First-principles data

Within r2SCAN on r2SCAN+rVV10 geometries, a surface Zr atom (bonded to 7 O, and to O of the adsorbate; 1.4 Å below the adsorbate-free surface's top heavy atom) beside reacted SiMe3(OMe) (split into C3H9Si (on O) and CH3O (on Zr)) on bare (-111) surface of monoclinic ZrO2 (0.75 nm⁻² coverage) (remark: other products may be lower) is found to have a ground-state Bader charge of Zr of 2.63 e and an atoms-in-molecules (AIM) charge on Zr with the core vacancy present and its charge counted of 2.67 e.